Calculated properties

Crystal, Case, Functional, Result
gaseous GaH2(NHtBu), name: (tert-butylamido)dihydridogallium, ωB97M-V//ωB97X-D3(BJ), N 2p share of the orbital emptied by vertical ionization 74 %; C 2p share of the orbital emptied by vertical ionization 11 %; Ga 4p share of the orbital emptied by vertical ionization 9 %; root-mean-square radius of the orbital emptied by vertical ionization 1.5 Å
gaseous MgF(NH2), name: amidofluoromagnesium, ωB97M-V//ωB97X-D3(BJ), N 2p share of the orbital emptied by vertical ionization 98 %; root-mean-square radius of the orbital emptied by vertical ionization 1.1 Å
gaseous Sc(NH2)3, name: triamidoscandium, ωB97M-V//ωB97X-D3(BJ), N 2p share of the orbital emptied by vertical ionization 98 %; root-mean-square radius of the orbital emptied by vertical ionization 2.2 Å
gaseous GeCl3(NC4H8), name: trichloro(pyrrolidino)germane, ωB97M-V//ωB97X-D3(BJ), N 2p share of the orbital emptied by vertical ionization 68 %; H 1s share of the orbital emptied by vertical ionization 16 %; C 2p share of the orbital emptied by vertical ionization 6 %; Cl 3p share of the orbital emptied by vertical ionization 5 %; root-mean-square radius of the orbital emptied by vertical ionization 1.6 Å
gaseous SiH3(Me-amd), "name: (N,N'-dimethylacetamidinato)silane", ωB97M-V//ωB97X-D3(BJ), N 2p share of the orbital emptied by vertical ionization 81 %; H 1s share of the orbital emptied by vertical ionization 13 %; C 2p share of the orbital emptied by vertical ionization 5 %; root-mean-square radius of the orbital emptied by vertical ionization 1.8 Å
gaseous ZrF3(NH2), name: amidotrifluorozirconium, ωB97M-V//ωB97X-D3(BJ), N 2p share of the orbital emptied by vertical ionization 86 %; Zr 4d share of the orbital emptied by vertical ionization 8 %; root-mean-square radius of the orbital emptied by vertical ionization 1.2 Å
gaseous HMe-amd, "name: N,N'-dimethylacetamidine", ωB97M-V//ωB97X-D3(BJ), N 2p share of the orbital emptied by vertical ionization 81 %; H 1s share of the orbital emptied by vertical ionization 10 %; C 2p share of the orbital emptied by vertical ionization 7 %; root-mean-square radius of the orbital emptied by vertical ionization 1.7 Å
gaseous SnCl3(NHMe), name: trichloro(methylamido)tin, ωB97M-V//ωB97X-D3(BJ), N 2p share of the orbital emptied by vertical ionization 76 %; H 1s share of the orbital emptied by vertical ionization 10 %; Cl 3p share of the orbital emptied by vertical ionization 6 %; root-mean-square radius of the orbital emptied by vertical ionization 1.5 Å
gaseous TiCl3(NSi2H6), name: trichloro(disilylamido)titanium, ωB97M-V//ωB97X-D3(BJ), N 2p share of the orbital emptied by vertical ionization 56 %; H 1s share of the orbital emptied by vertical ionization 21 %; Cl 3p share of the orbital emptied by vertical ionization 14 %; Ti 3d share of the orbital emptied by vertical ionization 5 %; root-mean-square radius of the orbital emptied by vertical ionization 2.1 Å